crystal  symmetry  theory  result
La4YN5  I4  r²SCAN  mean Bader atomic volume of lanthanum 19.9 Å3; mean Bader atomic volume of yttrium 14.3 Å3; mean Bader atomic volume of nitrogen 17.2 Å3
BaScGa  P4/nmm  r²SCAN  mean Bader atomic volume of barium 33.1 Å3; mean Bader atomic volume of scandium 14.7 Å3; mean Bader atomic volume of gallium 44.9 Å3